When a C_{O}-C_{O} pair in monoclinic HfO2 (P21/c) (charge -2, on the O site with 4 Hf at 2.14 to 2.25 Å and the O site with 3 Hf at 2.04 to 2.14 Å) is calculated with r²SCAN (remark: such values missed their lab check), the initial-state chemical shift of the oxygen 1s binding energy for one atom 2.6 Å from the centre of the defect, referenced to the perfect lattice is -0.71 eV, the initial-state chemical shift of the oxygen 1s binding energy for one atom 2.8 Å from the centre of the defect, referenced to the perfect lattice is -0.56 eV, the O 1s binding-energy shift from the defect-free crystal in the initial-state approximation (average of 2 atoms 3.0 Å from the defect center) is -0.44 eV, the initial-state chemical shift of the oxygen 1s binding energy for one atom 3.2 Å from the centre of the defect, referenced to the perfect lattice is -0.24 eV, the initial-state chemical shift of the oxygen 1s binding energy for one atom 3.3 Å from the centre of the defect, referenced to the perfect lattice is -0.31 eV and the initial-state O 1s ΔBE referenced to the defect-free host (1 atom, distance to defect center 3.4 Å, algebraic minimum over 2 nonequivalent sites at that distance) is -0.41 eV.

When a Rh_{i} center in α-Al2O3 (charge -1) is calculated with r²SCAN (remark: such values missed their lab check), the initial-state chemical shift of the oxygen 1s binding energy for one atom 1.0 Å from the centre of the defect, referenced to the perfect lattice is -1.12 eV, the initial-state chemical shift of the oxygen 1s binding energy for one atom 2.7 Å from the centre of the defect, referenced to the perfect lattice is -0.30 eV, the initial-state O 1s core-level binding energy shift relative to the defect-free crystal for an atom 2.8 Å from the defect center (4th highest value among 4 inequivalent site types at that distance) is -0.73 eV, the initial-state O 1s core-level shift (CLS, binding-energy scale) from the perfect lattice for one atom in the shell 2.8 Å from the defect center, ranked 3rd of the shell's 4 site classes by decreasing value is -0.54 eV, the initial-state O 1s core-level binding energy shift relative to the pristine crystal for an atom 2.8 Å from the defect center (2nd highest value among 4 inequivalent site types at that distance) is -0.29 eV and the O 1s binding energy shift from the defect-free crystal in the initial-state approximation, for one atom 2.8 Å from the defect centre (highest value of 4 site types at this distance) is -0.13 eV.

We ran r²SCAN on a H_{i}-Zr_{Si} pair in alpha-quartz SiO2 (P3221) (charge +1) (remark: such values missed their lab check) and found that its initial-state O 1s core-level shift (CLS, binding-energy scale) from the perfect lattice for one atom in the shell 3.4 Å from the defect center, ranked 3rd of the shell's 3 site classes by decreasing value is 0.82 eV, its initial-state O 1s core-level binding energy shift relative to the pristine crystal for an atom 3.4 Å from the defect center (2nd highest value among 3 inequivalent site types at that distance) is 1.10 eV, its O 1s binding energy shift from the defect-free crystal in the initial-state approximation, for one atom 3.4 Å from the defect centre (highest value of 3 site types at this distance) is 1.28 eV, its initial-state chemical shift of the oxygen 1s binding energy for one atom 3.6 Å from the centre of the defect, referenced to the perfect lattice is 0.81 eV and its initial-state chemical shift of the oxygen 1s binding energy for one atom 3.9 Å from the centre of the defect, referenced to the perfect lattice is 0.93 eV.

When a Sn_{Ga} center in Ga1 In1 O4 Zn1 (P2/m) (Ga and Zn ordered in rows, charge +1) is calculated with r²SCAN (remark: such values missed their lab check), the average initial-state O 1s core-level shift (CLS, binding-energy scale) from pristine bulk for 2 atoms in the shell 2.0 Å from the defect center, lower in value of the shell's 2 environments is 0.76 eV, the initial-state O 1s core-level binding energy shift relative to the pristine crystal, averaged over 2 atoms at 2.0 Å from the defect center (higher value of 2 inequivalent site types at that distance) is 0.80 eV and the initial-state chemical shift of the oxygen 1s binding energy for one atom 2.1 Å from the centre of the defect, referenced to the perfect lattice is 1.01 eV.

When an Y_{Zr} center in m-ZrO2 (charge -1) is calculated with r²SCAN (remark: such values missed their lab check), the initial-state chemical shift of the oxygen 1s binding energy for one atom 3.6 Å from the centre of the defect, referenced to the perfect lattice is -0.17 eV.

When an O_{i}-Ge_{Ga} pair in monoclinic Ga2O3 (charge -1, on the Ga site with 4 O at 1.84 to 1.87 Å) is calculated with r²SCAN (remark: such values missed their lab check), the initial-state chemical shift of the oxygen 1s binding energy for one atom 0.9 Å from the centre of the defect, referenced to the perfect lattice is -1.92 eV, the initial-state chemical shift of the oxygen 1s binding energy for one atom 1.9 Å from the centre of the defect, referenced to the perfect lattice is -0.68 eV, the initial-state O 1s ΔBE referenced to the defect-free host (1 atom, distance to defect center 2.0 Å, algebraic minimum over 2 nonequivalent sites at that distance) is -0.42 eV, the initial-state O 1s core-level binding energy shift relative to the pristine crystal for an atom 2.0 Å from the defect center (higher value of 2 inequivalent site types at that distance) is -0.12 eV, the initial-state chemical shift of the oxygen 1s binding energy for one atom 2.8 Å from the centre of the defect, referenced to the perfect lattice is 0.01 eV and the initial-state chemical shift of the oxygen 1s binding energy for one atom 2.9 Å from the centre of the defect, referenced to the perfect lattice is -1.15 eV.

We ran r²SCAN on a H_{i} center in Hf1 O4 Zr1 (Pc) (polar orthorhombic phase, Hf and Zr in alternate (001) planes, charge -1) (remark: such values missed their lab check) and found that its initial-state O 1s ΔBE referenced to the defect-free host (1 atom, distance to defect center 2.1 Å, algebraic minimum over 2 nonequivalent sites at that distance) is -0.33 eV, its initial-state O 1s core-level binding energy shift relative to the pristine crystal for an atom 2.1 Å from the defect center (higher value of 2 inequivalent site types at that distance) is -0.09 eV, its initial-state O 1s core-level shift (CLS, binding-energy scale) from the perfect lattice for one atom in the shell 2.3 Å from the defect center, ranked 3rd of the shell's 3 site classes by decreasing value is -0.14 eV, its initial-state O 1s core-level binding energy shift relative to the pristine crystal for an atom 2.3 Å from the defect center (2nd highest value among 3 inequivalent site types at that distance) is -0.05 eV, its O 1s binding energy shift from the defect-free crystal in the initial-state approximation, for one atom 2.3 Å from the defect centre (highest value of 3 site types at this distance) is 0.07 eV and its initial-state chemical shift of the oxygen 1s binding energy for one atom 2.5 Å from the centre of the defect, referenced to the perfect lattice is 0.02 eV.

We ran r²SCAN on an O_{i} center in bixbyite In2O3 (charge +2) (remark: such values missed their lab check) and found that its initial-state chemical shift of the oxygen 1s binding energy for one atom 0.0 Å from the centre of the defect, referenced to the perfect lattice is 5.57 eV, its initial-state chemical shift of the oxygen 1s binding energy for one atom 1.4 Å from the centre of the defect, referenced to the perfect lattice is 3.37 eV, its initial-state chemical shift of the oxygen 1s binding energy for one atom 1.5 Å from the centre of the defect, referenced to the perfect lattice is 3.55 eV, its initial-state chemical shift of the oxygen 1s binding energy for one atom 2.5 Å from the centre of the defect, referenced to the perfect lattice is 0.58 eV, its initial-state chemical shift of the oxygen 1s binding energy for one atom 2.7 Å from the centre of the defect, referenced to the perfect lattice is 0.93 eV and its initial-state chemical shift of the oxygen 1s binding energy for one atom 2.8 Å from the centre of the defect, referenced to the perfect lattice is 0.66 eV.

We ran r²SCAN on a S_{O}-N_{O} pair in wurtzite ZnO (charge -1) (remark: such values missed their lab check) and found that its O 1s binding-energy shift from the defect-free crystal in the initial-state approximation (average of 2 atoms 2.9 Å from the defect center) is -0.51 eV, its initial-state chemical shift of the oxygen 1s binding energy for one atom 3.6 Å from the centre of the defect, referenced to the perfect lattice is -0.48 eV, its O 1s binding-energy shift from the defect-free crystal in the initial-state approximation (average of 4 atoms 4.3 Å from the defect center) is -0.47 eV and its initial-state chemical shift of the oxygen 1s binding energy for one atom 4.9 Å from the centre of the defect, referenced to the perfect lattice is -0.46 eV.